Computed values

We ran PBEsol on HSE06 geometries on the nitrogen–gallium complex (NAs–GaAs) in GaAs (charge state 0, S = 1, approximately Cs symmetry) (remark: the ground state is unsure) and found that its sum of As atomic spin populations is 0.79 electrons, its sum of Ga atomic spin populations is 1.21 electrons and its sum of N atomic spin populations is 0.00 electrons.